{"compound": "ordered Hf0.5Zr0.5C", "space_group": "#59", "system": "neutral v_{Hf} center, 32-atom simulation cell, with respect to the elemental phases", "method": "PET-OMAD-S (machine-learned potential)", "formation energy E_f [eV]": 9.38}
{"compound": "B20 MnSi", "space_group": "P213", "system": "(001) surface, 8.9 Å film", "method": "PBEsol", "electron work function [eV]": 4.36}
{"compound": "(0 0 1) TiAu2 surface", "space_group": "#139", "system": "8.5 Å thick film", "method": "WC", "remark": "doubtful: it includes the strain energy of another functional's geometry", "surface energy [J/m2]": 1.90}
{"compound": "m-hafnia", "system": "Bi_{Hf} center, 1 in every 8 substituted", "method": "r2SCAN", "theoretical widest DOS gap near the Fermi level E_F [eV]": 3.454, "theoretical energy gap between occupied and unoccupied states [eV]": 0.264, "experiment": "undoped HfO2 (monoclinic, P21/c): band gap 5.8 eV"}
{"compound": "MgAl2S4", "space_group": "Pnma", "system": "neutral Al-on-Mg antisite, 28-atom cell, from the pure elements", "method": "optB88-vdW", "remark": "doubtful: it includes the strain energy of another functional's geometry", "formation energy E_f [eV]": 2.28}
{"compound": "W2MoN3", "space_group": "#187", "system": "biaxially strained by +2% in the (0001) plane", "method": "PBE", "mean density of states in a window of roughly ±0.4 eV centred on E_F [states/eV per atom]": 0.546}
{"compound": "(1 0 0) ordered Ga0.2Al0.8P surface", "space_group": "#44", "system": "3.9 Å thick film", "method": "PBEsol", "electron affinity (EA) [eV]": 3.83}
{"compound": "(0 1 0) FeCoB2 surface", "space_group": "#26", "system": "3.9 Å thick film", "method": "PW91", "electron work function [eV]": 4.54}